Calculations on Tl₄SiC₄ (P6₃mc, No. 186) with PBEsol yield a cell volume per atom of 17.0 Å^3/atom.
Calculations on PbHg₄S₃Se₂ (C2/m, No. 12) with r2SCAN yield a N(E) within ~0.2 eV of E_F of 0.105 states/eV per atom.
With PBEsol, we obtain for Mg₈SSe₇ (P3m1, No. 156) (under biaxial strain of -1.5% in the (0001) plane) a cell volume per atom of 25.3 Å^3/atom.
With MS-B86bl, we obtain for CrRh4 (I4/m) (-1% biaxial strain in the (001) plane) a computed band gap of 0.00 eV.